{"compound": "Sr₃Pt", "space_group": "I4/mcm", "system": "wavelength: 633, thickness: 10", "method": "GGA-PBE", "smallest principal plasma frequency ħω_p [eV]": 2.49, "R at 633 nm [%]": 48, "−ε′/ε″ (633 nm)": 0.23, "lightness L*": 71, "CIE a*": 7, "b*": -6}
{"compound": "BaDyS2", "space_group": "Fd-3m", "system": "wavelength: 555, thickness: 200", "method": "GGA-PBEsol", "smallest principal plasma frequency ħω_p [eV]": 4.27, "second-highest principal plasma energy divided by the highest": 1, "energy width ΔE of the transparent range above the lowest plasmon resonance [eV]": 1.18, "R at 555 nm [%]": 3, "−ε′/ε″ (555 nm)": 0.00, "lightness L*": 28}
{"compound": "W₂O₂BrCl₃", "space_group": "Cm", "method": "r²SCAN+rVV10", "smallest principal plasma frequency ħω_p [eV]": 0.47, "fraction of incident solar radiation absorbed by a flat surface [%]": 60, "−ε′/ε″ (633 nm)": 0.00, "R at 633 nm [%]": 39}
{"compound": "LuRh₇", "space_group": "Fm3̄m", "system": "wavelength: 633, thickness: 10", "method": "GGA-PBEsol", "smallest principal plasma frequency ħω_p [eV]": 6.72, "R at 633 nm [%]": 80, "−ε′/ε″ (633 nm)": 1.16, "lightness L*": 90, "CIE a*": 1, "b*": 4}